Simulation summary

[harmonic transition-state theory on RPBE//rev-vdW-DF2] W(C2H4)* → W* + C2H4* on the W(110) surface: log10 of the forward rate constant in s⁻¹ at 200 °C = 9.2, log10 of the forward rate constant in s⁻¹ at 300 °C = 9.9, log10 of the forward rate constant in s⁻¹ at 400 °C = 10.4, log10 of the reverse rate constant in s⁻¹ at 300 °C, per site at unit coverages = 8.1
[r2SCAN] hydrogen interstitial defect in amorphous In-Ga-Zn oxide of metal composition In:Ga:Zn = 3:2:1, mean of O bonded to 2 In and 1 Zn (remark: a learned potential made the glass; not checked against measurements): ΔE_site relative to the average oxygen site (charge +1) = -0.28 eV
[rev-vdW-DF2 with HSE06 band edges] rhombohedral antimony telluride, Ti(i), chemical potentials referenced to the elemental phases (remark: an unsure finite-size correction; a lower state may be missing; not checked against measurements): formation energy ΔE_f with the Fermi level at the center of the bandgap = 0.28 eV, thermodynamically stable charge state at E_F = E_VBM + E_g/2 = 2 e
[PBEsol] Zr-doped Pca21 HfO2, 75% of cation sites, with (010)-layered dopants occupying adjacent cation planes in sequence, uniform P → −P switching, O through the cation planes via Pbcm, unstressed Zr24Hf8O64 cell (remark: the same calculation in r2SCAN+rVV10 missed its lab check; real films switch at far lower fields): intrinsic E_c from the steepest slope of the path (forward) = 15.3 MV/cm, backward-switching intrinsic E_c, from the steepest gradient of the energy–polarization path = 15.3 MV/cm
[r²SCAN+rVV10 with HSE06 band edges] monoclinic arsenic triselenide, C(i), growth conditions chosen to minimise the dopant's formation energy, C chemical potential 0 eV referenced to the element (remark: a lower state may be missing; an unsure finite-size correction; not checked against measurements): defect formation energy at the valence band maximum (q = +4) = 2.95 eV
[scalar-relativistic r²SCAN] free pair of neutral beryllium and iron atoms, lab energies for Be on stationary Fe, classical scattering off the repulsive wall of the lowest electronic state found (remark: not checked against measurements): nuclear stopping cross-section S_n(E) at E = 116 eV = 45.2 eV Å², nuclear stopping cross-section S_n(E) at E = 348 eV = 73.2 eV Å², nuclear stopping cross-section S_n(E) at E = 1161 eV = 102 eV Å², nuclear stopping cross-section S_n(E) at E = 3484 eV = 121 eV Å²
[r²SCAN on r²SCAN+rVV10 geometries] amorphous Al2O3 with 7.2 OH per nm², C atom (bonded to 3 H and O; one of 4 alike) of intact adsorbed Hf(OMe)4, coverage 0.90 per nm² (remark: one small patch, and a learned potential made the glass; the surface is metastable, as it has a lower form; partly dissociated, with a bond stretched by over 18%; a bond of the surface opens): net Bader charge of the carbon atom in the ground state = 0.52 e, Bader charge of C with the core hole (hole charge included) = -0.55 e, adsorbate's uptake of Bader electrons in response to core ionisation (overstates the charge transfer) = 0.15, initial-state ΔBE(C 1s) range across like atoms (max − min) = 0.49 eV
[r²SCAN with HSE06 band edges] ordered Sc0.125Al0.875N (Cm, monoclinic), Ni(Al), ordered-alloy cell, site 2a, N coordination number 4, mean interatomic distance to these N atoms 1.91 Å (remark: such peaks were too low in GaN; this method missed its lab check on levels): peak photon energy emitted if electron capture by the 0 charge state is radiative = 2.24 eV